First-principles data

ZrScGa4 in P6/mmm, hexagonal | DFT (PBEsol) (remark: without LO-TO splitting) | highest zone-center phonon frequency: 259 cm-1
TaNbSe in P4mm, tetragonal, ordered, space group P4mm, 27% unlike pairs | r²SCAN+D3(BJ) | lattice constant a: 3.374 Å | lattice constant c: 9.856 Å | density: 10.45 g/cm³ | mean distance to the nearest neighbour: 2.713 Å
NaCaLuH6 in P-6, -0.8% biaxial strain in the (11-20) plane | PBEsol+D3(BJ) (remark: doubtful) | mean electron effective mass: 1.04 m_e
Ge3Si4C3 in R3m, rhombohedral | r2SCAN meta-GGA | density: 4.061 g/cm³ | mean distance to the nearest neighbour: 1.991 Å | lattice constant a: 3.432 Å | lattice constant c: 44.06 Å | mean distance from the Ge site to its first shell of neighbours: 2.176 Å
C14H4S12 in P-1, triclinic | r²SCAN+D3(BJ) | computed band gap: 1.20 eV
Ga3N2As in R3, rhombohedral, at a pressure of 3 GPa | DFT (PBEsol) | computed band gap: 0.00 eV
Au4In in Imma, orthorhombic | DFT-LDA (remark: doubtful: it includes the strain energy of another functional's geometry) | formation energy: -0.09 eV/atom
Be2HgSe3 in Cc, monoclinic | DFT (PBEsol) | hole mass (harmonic mean over directions): 0.358 m_e
HfTiZr4Si4 in P4/m, tetragonal, +1% equibiaxial strain in (001) | DFT (PBEsol) | density of states within about 0.2 eV of the Fermi level: 0.878 states/eV per atom | energy relative to the unstrained cell: 2.708 meV/atom | mean in-plane stress, positive in tension: 2.324 GPa
FeIr2Zn in P4/mmm | WC | computed band gap: 0.00 eV
CoNiAl2 in P4/mmm | GAM (remark: without LO-TO splitting) | highest zone-center phonon frequency: 369 cm-1
B7N4P3 in I-4m2, tetragonal | r2SCAN meta-GGA (remark: doubtful) | hole mass (harmonic mean over directions): 0.344 m_e
Ta2TiMo9 in Immm, orthorhombic | SevenNet-l3i5 (machine-learned potential) | bulk modulus: 234 GPa
ZrMoCN in R3m, rhombohedral | WC (remark: doubtful: it includes the strain energy of another functional's geometry) | formation energy: -0.97 eV/atom
RuCo2Ni in Cm, monoclinic, sheared by +1.5% between the [100] and [010] axes | DFT (PBEsol) | mean distance to the nearest neighbour: 2.460 Å | shortest distance from Ru to its first shell of neighbours: 2.490 Å | longest distance from Ru to its first shell of neighbours: 2.554 Å
Sr5B3O9F in Cm, monoclinic | r2SCAN meta-GGA | mean distance from the Sr site to its 6 nearest neighbours: 2.534 Å
CaTcF6 in R-3, rhombohedral, -2% equibiaxial strain in (0001) | DFT (PBEsol) (remark: doubtful: the average over energy may be far from the value at the Fermi level itself, and can even change the other way) | density of states within about 0.2 eV of the Fermi level: 1.867 states/eV per atom
chalcopyrite CuTlTe2 | r2SCAN meta-GGA | formation energy: -0.18 eV/atom; vs measured: CuTlTe2 (phase not stated): formation enthalpy = -72.6 kJ/mol, or -0.188 eV/atom (298 K, EMF)
PtPd2Tl in P4/mmm, tetragonal, +1.6% equibiaxial strain in (001) | PET-OMAD-S (machine-learned potential) | volume: 16.3 Å³/atom
BaMn2As2O in P4/mmm, tetragonal, 120° magnetic spiral | DFT (PBEsol) | density of states within about 0.4 eV of the Fermi level: 0.621 states/eV per atom | largest spin moment on one atom: 3.013 μB | energy relative to the parallel start: 21.13 meV per Mn atom
C12H8AgN5O3 in C2, monoclinic, at a pressure of 1.5 GPa | r²SCAN+rVV10 | mean electron effective mass: 1.96 m_e
Nb3WPt8 in Immm, orthorhombic | SevenNet-l3i5 (machine-learned potential) | shear modulus (Hill average): 34.05 GPa | Young's modulus (Hill average): 97.46 GPa | Poisson's ratio (Hill average): 0.431 | longitudinal speed of sound in a polycrystal: 4.063 km/s | transverse speed of sound in a polycrystal: 1.414 km/s | elastic Debye temperature: 188.2 K
NaBeAs in P63/mmc, +2% biaxial strain in the (10-10) plane, other dimensions held | r2SCAN meta-GGA | mean distance to the nearest neighbour: 2.523 Å | shortest distance from As to its first shell of neighbours: 2.209 Å | longest distance from As to its first shell of neighbours: 2.231 Å
Fe13Co2 in C2/m | EAM (force field) | volume: 11.6 Å³/atom
Mn4FeNi3 in Pmmm, orthorhombic | SevenNet-0 (machine-learned potential) | volume: 12.2 Å³/atom
Ca4SnGeTe6 in C2/m, monoclinic | SevenNet-l3i5 (machine-learned potential) | volume: 32.2 Å³/atom
CuPd6Sb2 in P-62m, hexagonal | PET-OMat-S (machine-learned potential) | formation energy: -0.31 eV/atom
RbRhS2 in R3m, rhombohedral | r2SCAN meta-GGA | hole mass (harmonic mean over directions): 1.305 m_e | shear modulus (Hill average): 37.75 GPa | Young's modulus (Hill average): 96.12 GPa | elastic constant C11: 136.8 GPa | elastic constant C12: 51.71 GPa
Ti3Mo4 in I4/mmm, tetragonal, at a pressure of 10 GPa | DFT (PBEsol) | volume: 14.8 Å³/atom
WRhNi2 in P4/mmm, on the lattice of TaRhNi2 | DFT-LDA | net magnetic moment: 0.00 μB/atom
Cu4Si in I4/m | r2SCAN meta-GGA | volume: 11.6 Å³/atom
HfZrSi2C4 in P3m1 | ωB97X | computed smallest direct gap: 5.899 eV | median energy of the optical transitions: 10.23 eV